First-principles data

OPb₃Sn (space group #221) by PBEsol+SOC => density of states within about 0.2 eV of the Fermi level 0.270 states/eV per atom
ordered AuCd₀.₅Zn₀.₅ (space group #139) by DFT-HSE06 => density of states within about 0.2 eV of the Fermi level 0.209 states/eV per atom, mean Fermi velocity 16.91 10⁵ m/s
AgAl₄Co₃ (space group #229) by WC => density of states within about 0.2 eV of the Fermi level 0.508 states/eV per atom, spin polarisation near the Fermi level 21.16 %, largest spin moment on one atom 0.387 μB
Al₂Sc (space group #191) by DFT (LDA) => density of states within about 0.2 eV of the Fermi level 0.383 states/eV per atom, mean Fermi velocity 5.394 10⁵ m/s
Mo₄N₄Nb (space group #87) by DFT (LDA) => density of states within about 0.2 eV of the Fermi level 0.354 states/eV per atom
MnP-type PW (space group #62), shear strain of +5.4% between the [001] and [100] directions by DFT-r2SCAN => density of states within about 0.2 eV of the Fermi level 0.373 states/eV per atom, energy relative to the unstrained cell 23.91 meV/atom, shear stress 9.544 GPa
AlBa₂Ni (space group #160) by r2SCAN+rVV10 => density of states within about 0.2 eV of the Fermi level 1.101 states/eV per atom, mean Fermi velocity 2.752 10⁵ m/s
MnAl (space group Pm-3m), -1.5% uniaxial strain along [111] by DFT-r2SCAN => density of states within about 0.2 eV of the Fermi level 0.515 states/eV per atom, mean Fermi velocity 5.612 10⁵ m/s, spin polarisation near the Fermi level -34.56 %, largest spin moment on one atom 3.160 μB; vs experiment: unstrained MnAl (τ, P4/mmm): ordered moment 1.94 μB (for Mn)
Ge₂Pt₂U (space group #129) by DFT-r2SCAN => density of states within about 0.2 eV of the Fermi level 0.774 states/eV per atom, spin polarisation near the Fermi level 30.22 %, largest spin moment on one atom 2.363 μB
TiRuRhTl (space group F-43m), on the lattice of TiRuRhAl by WC => density of states within about 0.2 eV of the Fermi level 0.157 states/eV per atom, mean Fermi velocity 3.838 10⁵ m/s
B₂Ta₃ (space group #127), -1.5% (110) biaxial strain by DFT-r2SCAN => density of states within about 0.2 eV of the Fermi level 0.243 states/eV per atom, energy relative to the unstrained cell 9.996 meV/atom, mean in-plane stress, positive in tension -8.622 GPa
PbMn2SeTe2 (space group P3m1) by DFT-PBEsol (remark: not the ground state) => density of states within about 0.2 eV of the Fermi level 0.456 states/eV per atom, spin polarisation near the Fermi level -52.41 %, largest spin moment on one atom 4.274 μB